We ran BEEF-vdW on BiInSc4N2 (P-6m2, No. 187) (remark: doubtful: it includes the strain energy of another functional's geometry) and found that its E_f is -1.12 eV/atom.
When In3PtY4 (P4/mmm, No. 123) is calculated with PET-OMAD-S (machine-learned potential), the E_f is -0.71 eV/atom.
We ran SevenNet-0 (machine-learned potential) on ordered Hf0.5Ti0.5SiO4 (Imm2, No. 44) and found that its E_f is -2.86 eV/atom.
When W2S2TeSe (Imm2) is calculated with r²SCAN+D3(BJ), the E_f is -0.62 eV/atom.
We ran DFT-PBEsol on PbMgSSe (P-6m2, No. 187) and found that its E_f is -0.87 eV/atom.
When GaAlRh4FeAg (I-4m2, No. 119) is calculated with PET-OMat-S (machine-learned potential), the E_f is -0.39 eV/atom.
We ran SG4 on PbSnCd2As2Sb2 (P1, No. 1) and found that its E_f is 0.08 eV/atom.
We ran hybrid DFT (HSE06) on ZnAg2Pt6 (Fmmm, No. 69) and found that its E_f is -0.15 eV/atom.
When Cu7Ag2 (P-31m, No. 162) is calculated with hybrid DFT (HSE06) (remark: doubtful: it includes the strain energy of another functional's geometry), the E_f is 0.08 eV/atom.
When Al9Ag5Cu (C2, No. 5) is calculated with PET-OMAD-S (machine-learned potential), the E_f is -0.07 eV/atom.
We ran DFT-PBEsol on ordered Sc2Mg0.25Zn0.75Ga (Pm-3m, No. 221) and found that its E_f is -0.50 eV/atom.
We ran DFT (r2SCAN) on Sn2AgRh2 (P4/mbm, No. 127) and found that its E_f is -0.33 eV/atom.
When Sn2Pb3S3TeSe (Cm, No. 8) is calculated with PET-MAD-S 1.6 (machine-learned potential), the E_f is -0.54 eV/atom.
When Y3AgZn2 (P4/mmm) is calculated with rMS-RPBEl (remark: doubtful: it includes the strain energy of another functional's geometry), the E_f is -0.38 eV/atom.
We ran hybrid DFT (HSE06) on Nb2AlZrC3 (Cm, No. 8) and found that its E_f is -0.43 eV/atom.
We ran DFT-PBEsol on TiZr2Co2Ge4 (Cm, No. 8) and found that its E_f is -0.67 eV/atom.
When CrSn2 (Fddd) is calculated with AM05 (remark: not the ground state; doubtful: it includes the strain energy of another functional's geometry), the E_f is 0.35 eV/atom.
We ran r²SCAN+D3(BJ) on a 2D sheet of Sn3TiS7Se (Pm, No. 6) (thickness 1 layer) and found that its E_f is -0.69 eV/atom.
We ran AM05 on ordered Hf0.5Ti0.5Ir2Zn (I-4m2, No. 119) (remark: doubtful: it includes the strain energy of another functional's geometry) and found that its E_f is -0.61 eV/atom.
We ran hybrid DFT (HSE06) on ordered Hf3Te0.75S0.25 (P1, No. 1) and found that its E_f is -0.49 eV/atom.
We ran hybrid DFT (HSE06) on InAl2P2Sb (Cm) and found that its E_f is -0.45 eV/atom.
When SnCdHg2Se4 (I-42m) is calculated with SCAN (remark: doubtful: it includes the strain energy of another functional's geometry), the E_f is -0.27 eV/atom.
When a 2D sheet of TaSn2TiS8 (P2/m, No. 10) (thickness 1 layer) is calculated with rVV10, the E_f is -0.77 eV/atom.
When V14PdIr (Pm-3m) is calculated with DFT-PBEsol, the E_f is -0.18 eV/atom.
When Ca4Cu3NiSi8 (C2/m) is calculated with PET-OMat-S (machine-learned potential), the E_f is -0.33 eV/atom.
When a 2D sheet of VTeSe4 (C2/m, No. 12) (thickness 1 layer) is calculated with HSE06+D3(BJ) (remark: doubtful: it includes the strain energy of another functional's geometry), the E_f is -0.23 eV/atom.
We ran DFT (r2SCAN) on ordered In0.5GaAl0.5O3 (C2/c, No. 15) and found that its E_f is -2.30 eV/atom.
When Au3AgLa4Si4 (Imm2, No. 44) is calculated with PET-OMAD-S (machine-learned potential), the E_f is -0.82 eV/atom.
When Nb3AgO8 (Cm, No. 8) is calculated with MACE-MPA-0 (machine-learned potential), the E_f is -2.37 eV/atom.
We ran DFT (LDA) on KLaZr2O6 (C2/m) (remark: doubtful: it includes the strain energy of another functional's geometry) and found that its E_f is -3.39 eV/atom.
When Ni2CoTa (I-4m2, No. 119) is calculated with DFT-PBEsol, the E_f is -0.30 eV/atom.
We ran DFT (LDA) on ZrSnS4 (P21/m) and found that its E_f is -1.10 eV/atom.